Calculated properties

formula & symmetry & theory & result \\
\hline
monoclinic Pd-Cu-Au compound Pd$_2$Cu$_5$Au$_5$ & C2/m, #12 & r²SCAN & imaginary part of the interband dielectric function at 0.5 eV 81; imaginary part of the interband dielectric function at 0.75 eV 41; imaginary part of the interband dielectric function at 1 eV 19; imaginary part of the interband dielectric function at 1.25 eV 15; imaginary part of the interband dielectric function at 1.5 eV 14; imaginary part of the interband dielectric function at 2 eV 12 \\
CuAu5Al & Cmcm & r²SCAN & imaginary part of the interband dielectric function at 3 eV 9.2; imaginary part of the interband dielectric function at 5 eV 4.8 \\
rhombohedral La-Zn-In compound LaZn$_9$In$_2$ & R-3m, #166 & r²SCAN & imaginary part of the interband dielectric function at 0.5 eV 171; imaginary part of the interband dielectric function at 0.75 eV 123; imaginary part of the interband dielectric function at 1 eV 80; imaginary part of the interband dielectric function at 1.25 eV 55; imaginary part of the interband dielectric function at 1.5 eV 49; imaginary part of the interband dielectric function at 2 eV 31 \\
orthorhombic molybdenum chromium aluminum boride MoCrAl$_2$B$_2$ & Amm2, #38 & r²SCAN & imaginary part of the interband dielectric function at 3 eV 19; imaginary part of the interband dielectric function at 5 eV 15 \\
orthorhombic magnesium palladium antimonide Mg$_2$Pd$_8$Sb & Immm, #71 & r²SCAN & imaginary part of the interband dielectric function at 3 eV 9.7; imaginary part of the interband dielectric function at 5 eV 5.1 \\
trigonal lanthanum magnesium platinum phosphide LaMgPt$_2$P$_2$ & P-3m1, #164 & r²SCAN & imaginary part of the interband dielectric function at 3 eV 10; imaginary part of the interband dielectric function at 5 eV 7.7 \\
hexagonal Tc-Pd compound Tc$_3$Pd & P6$_3$/mmc, #194 & r²SCAN & imaginary part of the interband dielectric function at 3 eV 37; imaginary part of the interband dielectric function at 5 eV 9.5 \\
tetragonal Pt-In-Bi compound Pt$_6$InBi & P4/mmm, #123 & r²SCAN & imaginary part of the interband dielectric function at 3 eV 21; imaginary part of the interband dielectric function at 5 eV 7.4 \\
NiIr & R-3m & r²SCAN & imaginary part of the interband dielectric function at 0.5 eV 111; imaginary part of the interband dielectric function at 0.75 eV 85; imaginary part of the interband dielectric function at 1 eV 62; imaginary part of the interband dielectric function at 1.25 eV 45; imaginary part of the interband dielectric function at 1.5 eV 36; imaginary part of the interband dielectric function at 2 eV 27 \\
Pt5Cu2Al & Pbam & r²SCAN & imaginary part of the interband dielectric function at 0.5 eV 112; imaginary part of the interband dielectric function at 0.75 eV 89; imaginary part of the interband dielectric function at 1 eV 68; imaginary part of the interband dielectric function at 1.25 eV 45; imaginary part of the interband dielectric function at 1.5 eV 32; imaginary part of the interband dielectric function at 2 eV 20 \\
orthorhombic magnesium silver arsenide MgAgAs & Pnma, #62 & r²SCAN & imaginary part of the interband dielectric function at 3 eV 19; imaginary part of the interband dielectric function at 5 eV 11 \\
monoclinic calcium lanthanum palladium germanide CaLaPdGe$_2$ & C2/m, #12 & r²SCAN & imaginary part of the interband dielectric function at 0.5 eV 34; imaginary part of the interband dielectric function at 0.75 eV 21; imaginary part of the interband dielectric function at 1 eV 21; imaginary part of the interband dielectric function at 1.25 eV 21; imaginary part of the interband dielectric function at 1.5 eV 18; imaginary part of the interband dielectric function at 2 eV 15 \\